First-principles data

When the gas-phase dissociative ionization e⁻ + GaMe3(C2H4) → GaMe2(C2H4) + CH3⁺ + 2 e⁻ is calculated with CCSD(T)//ωB97X-D3(BJ) (remark: not checked against measurements), the thermochemical threshold E_th(0 K) is 12.59 eV.

When the gas-phase dissociative ionization e⁻ + Mo(CO)2(PH3) → Mo(CO)(PH3) + CO⁺ + 2 e⁻ is calculated with r²SCAN-D4//ωB97X-D3(BJ) (remark: not checked against measurements; a ground state's spin is unsure), the thermochemical threshold E_th(0 K) is 16.63 eV.

When the gas-phase DI channel e⁻ + CH2Br2 → 2e⁻ + CH2Br⁺ + Br is calculated with PBE0-D3(BJ)//ωB97X-D3(BJ), the thermochemical threshold E_th(0 K) is 11.43 eV.

We ran B2GP-PLYP-D3(BJ)//ωB97X-D3(BJ) on the gas-phase dissociative ionization e⁻ + SiMe3Et → SiMe2Et⁺ + CH3 + 2 e⁻ (remark: not checked against measurements) and found that its thermochemical threshold E_th(0 K) is 9.93 eV.

When electron-impact ion-pair formation from gas-phase Zn(OH) giving Zn⁺ + OH⁻ is calculated with B2GP-PLYP-D3(BJ)//ωB97X-D3(BJ) (remark: not checked against measurements), the thermochemical threshold E_th(0 K) is 9.35 eV.

We ran B2GP-PLYP-D3(BJ)//ωB97X-D3(BJ) on the gas-phase dissociative ionization e⁻ + ZrEtCl → ZrEt⁺ (rearranged) + Cl + 2 e⁻ (remark: not checked against measurements; a ground state's spin is unsure) and found that its thermochemical threshold E_th(0 K) is 11.10 eV.

We ran PBE0-D3(BJ)//ωB97X-D3(BJ) on the gas-phase dissociative ionization e⁻ + SiMeEt → SiMe⁺ + C2H5 + 2 e⁻ (remark: not checked against measurements) and found that its thermochemical threshold E_th(0 K) is 9.96 eV.

We ran r²SCAN-D4//ωB97X-D3(BJ) on P–Br bond scission on electron attachment to gas-phase PBr giving P⁻ and neutral Br (remark: not checked against measurements) and found that its thermochemical threshold E_th(0 K) is 2.18 eV.

When the gas-phase dissociative electron attachment e⁻ + SnMe(NMe2)2 → Sn(NMe2)2⁻ + CH3 is calculated with PBE0-D3(BJ)//ωB97X-D3(BJ) (remark: not checked against measurements), the thermochemical threshold E_th(0 K) is 0.49 eV.

When the reaction AsBr3(g) + e⁻ → AsBr2(g) + Br⁻(g) is calculated with B2GP-PLYP-D3(BJ)//ωB97X-D3(BJ) (remark: not checked against measurements), the thermochemical threshold E_th(0 K) is -0.71 eV.

We ran PBE0-D3(BJ)//ωB97X-D3(BJ) on the gas-phase ion-pair dissociation e⁻ + ScF3 → ScF2⁺ + F⁻ + e⁻ (remark: not checked against measurements) and found that its thermochemical threshold E_th(0 K) is 10.44 eV.

When the gas-phase dissociative ionization e⁻ + [GaH3]2 → GaH3⁺ (as loosely held pieces) + GaH3 + 2 e⁻ is calculated with PBE0-D3(BJ)//ωB97X-D3(BJ) (remark: not checked against measurements), the thermochemical threshold E_th(0 K) is 11.20 eV.

We ran B2GP-PLYP-D3(BJ)//ωB97X-D3(BJ) on the gas-phase ion-pair formation e⁻ + ScHCl2 → ScHCl⁺ + Cl⁻ + e⁻ (remark: not checked against measurements) and found that its thermochemical threshold E_th(0 K) is 8.69 eV.

When the gas-phase dissociative ionization e⁻ + GaEtCl → GaEt⁺ + Cl + 2 e⁻ is calculated with B2GP-PLYP-D3(BJ)//ωB97X-D3(BJ) (remark: not checked against measurements), the thermochemical threshold E_th(0 K) is 10.36 eV.

When the reaction SiCl(NH3)(g) + e⁻ → Si(NH3)(g) + Cl⁻(g) is calculated with r²SCAN-D4//ωB97X-D3(BJ) (remark: not checked against measurements), the thermochemical threshold E_th(0 K) is 0.74 eV.

When the gas-phase dissociative electron attachment e⁻ + isoprene → CH3C(CH2)CHCH⁻ + H (parent molecule: 2-methyl-1,3-butadiene) is calculated with ωB97M-V//ωB97X-D3(BJ) (remark: not checked against measurements), the thermochemical threshold E_th(0 K) is 3.59 eV.

We ran PBE0-D3(BJ)//ωB97X-D3(BJ) on the gas-phase DI channel e⁻ + SeI4 → 2e⁻ + SeI3⁺ + I (remark: not checked against measurements) and found that its thermochemical threshold E_th(0 K) is 8.32 eV.

We ran ωB97M-V//ωB97X-D3(BJ) on the gas-phase ion-pair formation e⁻ + SiMeF3 → SiMeF2⁺ + F⁻ + e⁻ (remark: not checked against measurements) and found that its thermochemical threshold E_th(0 K) is 11.27 eV.

We ran r²SCAN-D4//ωB97X-D3(BJ) on the gas-phase DI channel e⁻ + SiCl(OH)2 → 2e⁻ + Si(OH)2⁺ + Cl (remark: not checked against measurements) and found that its thermochemical threshold E_th(0 K) is 11.84 eV.

When electron-impact ion-pair formation from gas-phase Ti(OH) giving Ti⁺ + OH⁻ is calculated with PBE0-D3(BJ)//ωB97X-D3(BJ) (remark: not checked against measurements; a ground state's spin is unsure), the thermochemical threshold E_th(0 K) is 9.54 eV.

When the gas-phase dissociative electron attachment e⁻ + SnMe3(SMe) → SnMe3 + SMe⁻ is calculated with B2GP-PLYP-D3(BJ)//ωB97X-D3(BJ) (remark: not checked against measurements), the thermochemical threshold E_th(0 K) is 1.37 eV.

When the Zr(NH2)⁺ + NH2 + 2e⁻ channel in electron ionization of gas-phase Zr(NH2)2 is calculated with PBE0-D3(BJ)//ωB97X-D3(BJ) (remark: not checked against measurements; a ground state's spin is unsure), the thermochemical threshold E_th(0 K) is 10.21 eV.

When YH⁻ formation by electron attachment to gas-phase YH2 with loss of a neutral hydrogen atom is calculated with PBE0-D3(BJ)//ωB97X-D3(BJ) (remark: not checked against measurements), the thermochemical threshold E_th(0 K) is 2.22 eV.

We ran CCSD(T)//ωB97X-D3(BJ) on the gas-phase dissociative ionization e⁻ + PtOCl2 → PtOCl + Cl⁺ + 2 e⁻ (remark: not checked against measurements; a ground state's spin is unsure) and found that its thermochemical threshold E_th(0 K) is 14.87 eV.

We ran ωB97M-V//ωB97X-D3(BJ) on the gas-phase dissociative ionization e⁻ + PtMe(cod) → Pt(cod) + CH3⁺ + 2 e⁻ (cod: 1,5-cyclooctadiene) (remark: not checked against measurements) and found that its thermochemical threshold E_th(0 K) is 12.48 eV.

We ran B2GP-PLYP-D3(BJ)//ωB97X-D3(BJ) on the ionizing electron–molecule collision e + Be(OH) → OH + Be⁺ + 2e in the gas phase (remark: not checked against measurements) and found that its thermochemical threshold E_th(0 K) is 13.62 eV.

We ran r²SCAN-D4//ωB97X-D3(BJ) on the gas-phase dissociative ionization e⁻ + Si(nPr)(OMe) → Si(nPr) + OCH3⁺ (rearranged) + 2 e⁻ (remark: not checked against measurements) and found that its thermochemical threshold E_th(0 K) is 11.87 eV.

We ran r²SCAN-D4//ωB97X-D3(BJ) on the electron-induced loss of a singly charged chlorine cation from gas-phase SiCl2(C2H4) leaving neutral SiCl(C2H4) and 2 free electrons (remark: not checked against measurements) and found that its thermochemical threshold E_th(0 K) is 17.56 eV.

When the gas-phase dissociative electron attachment e⁻ + LaCl2(NCO) → LaCl2⁻ + NCO is calculated with r²SCAN-D4//ωB97X-D3(BJ) (remark: not checked against measurements), the thermochemical threshold E_th(0 K) is 3.89 eV.

We ran B2GP-PLYP-D3(BJ)//ωB97X-D3(BJ) on the gas-phase dissociative ionization e⁻ + GeMe3(OSiMe3) → GeMe2(OSiMe3) + CH3⁺ + 2 e⁻ (remark: not checked against measurements) and found that its thermochemical threshold E_th(0 K) is 13.17 eV.

When the reaction SnClI3(g) + e⁻ → SnClI2(g) + I⁻(g) is calculated with r²SCAN-D4//ωB97X-D3(BJ) (remark: not checked against measurements), the thermochemical threshold E_th(0 K) is -0.80 eV.

When the gas-phase dissociative ionization e⁻ + Cu(NH2)(acac) → Cu(NH2)⁺ + acac + 2 e⁻ (acac: acetylacetonato) is calculated with PBE0-D3(BJ)//ωB97X-D3(BJ) (remark: not checked against measurements), the thermochemical threshold E_th(0 K) is 11.17 eV.